Computed values

[r²SCAN+rVV10] Sn3Te2I2 (space group C2/m, no. 12) (remark: without LO-TO splitting): ω_max(Γ) = 137 cm-1
[HSE] ZrNi5 (space group Cmmm, no. 65) (remark: without LO-TO splitting): ω_max(Γ) = 255 cm-1
[rev-vdW-DF2] GeSiC3 (space group R-3m) (remark: without LO-TO splitting): ω_max(Γ) = 1150 cm-1
[HSE] ordered IrIn0.5Al0.5 (space group P4/mmm, no. 123) (remark: without LO-TO splitting): ω_max(Γ) = 370 cm-1
[GGA-PBEsol] MgYScHfO6 (space group R3, no. 146), ε_biax = -3.6% in the (0001) plane, all other strains zero (remark: without LO-TO splitting): ω_max(Γ) = 725 cm-1
[PET-MAD-S 1.6 (machine-learned potential)] PbMg4Te3Se2 (space group C2/m) (remark: without LO-TO splitting): ω_max(Γ) = 246 cm-1
[PET-MAD-S 1.6 (machine-learned potential)] SnSi3CGe3 (space group Pmm2, no. 25) (remark: without LO-TO splitting): ω_max(Γ) = 709 cm-1
[PET-OMat-S (machine-learned potential)] K2MgGeCl6 (space group R-3, no. 148) (remark: without LO-TO splitting): ω_max(Γ) = 259 cm-1
[PET-OMat-S (machine-learned potential)] WVSi4 (space group P4/nmm, no. 129) (remark: without LO-TO splitting): ω_max(Γ) = 407 cm-1
[LDA] HfNb2S6 (space group P-31m, no. 162) (remark: without LO-TO splitting): ω_max(Γ) = 378 cm-1
[r²SCAN] CaZnGe (space group P63/mmc) (remark: without LO-TO splitting): ω_max(Γ) = 239 cm-1
[HSE] Ca4Sc6O13 (space group I-43m, no. 217) (remark: without LO-TO splitting): ω_max(Γ) = 702 cm-1
[LDA] Ta2CrFe (space group Fm-3m, no. 225) (remark: without LO-TO splitting): ω_max(Γ) = 293 cm-1
[EAM (force field)] MoCo5 (space group P-62m) (remark: without LO-TO splitting): ω_max(Γ) = 304 cm-1
[HSE] Fr2ZnF4 (space group I4/mmm) (remark: without LO-TO splitting): ω_max(Γ) = 396 cm-1
[PET-OMAD-S (machine-learned potential)] ordered Si0.125Ge0.875 (space group I-42m, no. 121) (remark: without LO-TO splitting): ω_max(Γ) = 375 cm-1
[Hartree-Fock] FeNbO4 (iron orthoniobate) (space group Pnc2, no. 30) (remark: not the ground state; without LO-TO splitting): ω_max(Γ) = 933 cm-1; vs experimental value: FeNbO4 (monoclinic, P2/c): highest zone-centre phonon 818 cm⁻¹ (Ag, highest Raman-active mode, Raman spectroscopy)
[GGA-PBEsol] ordered AgGaS0.5Te1.5 (space group C2, no. 5), under 1.5 GPa (remark: without LO-TO splitting): ω_max(Γ) = 322 cm-1
[r²SCAN] RbLiZrF6 (space group P312, no. 149), lattice fixed to that of CsLiZrF6 (remark: without LO-TO splitting): ω_max(Γ) = 566 cm-1
[HSE] AlGa3N3Sb (space group Cm, no. 8) (remark: without LO-TO splitting): ω_max(Γ) = 886 cm-1
[r²SCAN] CoSn2 (space group I4/mcm), +2.4% uniaxial strain along [100] (remark: without LO-TO splitting): ω_max(Γ) = 223 cm-1
[vdW-DF3-opt1] SrIrGe2 (space group R-3m, no. 166) (remark: without LO-TO splitting): ω_max(Γ) = 199 cm-1
[GGA-PBEsol] GePb3 (space group I-42d, no. 122) (remark: without LO-TO splitting): ω_max(Γ) = 174 cm-1
[r²SCAN] Lu2BiAsO8 (space group C2, no. 5) (remark: without LO-TO splitting): ω_max(Γ) = 781 cm-1
[GGA-PBEsol] ordered PbS0.25Te0.75 (space group C2/m, no. 12) (remark: without LO-TO splitting): ω_max(Γ) = 158 cm-1
[GGA-PBEsol] CaScSeS (space group R3m, no. 160) (remark: without LO-TO splitting): ω_max(Γ) = 300 cm-1
[GGA-PBEsol] ordered Mg0.75Zn0.25ZrBi (space group I4mm, no. 107) (remark: without LO-TO splitting): ω_max(Γ) = 245 cm-1
[GGA-PBEsol] TiRh2Al3 (space group P4/mmm, no. 123), +0.75% equibiaxial strain in (001) (remark: without LO-TO splitting): ω_max(Γ) = 398 cm-1
[r²SCAN] CoNi3Cu2 (space group P3m1) (remark: without LO-TO splitting): ω_max(Γ) = 295 cm-1
[HSE] Sr2PdLiN (space group P4/mmm) (remark: without LO-TO splitting): ω_max(Γ) = 549 cm-1
[MACE-MPA-0 (machine-learned potential)] TaNbMo8 (space group Cmmm), -1% biaxial strain in the (001) plane (remark: without LO-TO splitting): ω_max(Γ) = 254 cm-1
[LDA] MgCdZn2S4 (space group P-42m), +2% biaxial strain in the (001) plane (remark: without LO-TO splitting): ω_max(Γ) = 363 cm-1